zinc-blende GaAs (F-43m), Sn on Ga's site next to a vacancy of As, charge +1, spin 1/2, about Cs symmetry, nucleus: Ga with 4 As at 2.45 to 2.46 Å, 7.85 Å from the atom with the most spin / DD-PBE0 on HSE06 geometries (remark: this charge is never the stable one) / net spin on the atom (in its Voronoi cell) 0.025 electrons